DFT-r2SCAN predicts that C1 Cr1 Hf2 N2 (C2/m, No. 12) has a net magnetization of 0.34 Bohr magnetons per atom.
DFT-PBE gives Hg1 Na2 S4 Sn1 (Pc, No. 7) a net magnetization of 0.00 Bohr magnetons per atom.